compound & case & functional & remark & energy change on moving the defect from bulk RuAl to the boundary (negative if energetically favourable) [eV] \\
\hline
boundary diffusion of interstitial B along the [1-10]-axis Σ3 (112) symmetric tilt grain boundary in CsCl-type RuAl & - & r2SCAN & not checked against measurements & -1.34 \\
diffusion of the Ru vacancy along the coincidence interface of RuAl(110) with N-terminated TiN(111) & domain-matched at 13:21 surface unit cells, 11.3° twist, TiN carrying strains of 1.7% and -1.2% & PBEsol & the same calculation in r2SCAN missed its lab check; an idealized interface & -1.91 \\